{"formula": "trigonal AsIn6P3Sb2", "sg": "P3m1", "xc": "PET-MAD-S 1.6 (machine-learned potential)", "remark": "without LO-TO splitting", "highest zone-center phonon [cm-1]": 325}
{"formula": "orthorhombic HfO4Si", "sg": "Cmmm", "case": "-1.2% (010) biaxial strain", "xc": "PBEsol", "electron effective mass [m_e]": 0.55}
{"formula": "CeTeF", "sg": "P4/nmm", "xc": "LDA", "magnetic moment [μB/atom]": 0.32}
{"formula": "SmYCo", "sg": "Immm", "case": "+0.5% biaxial strain in the (100) plane", "xc": "MACE-MPA-0 (machine-learned potential)", "volume [Å³/atom]": 25.3}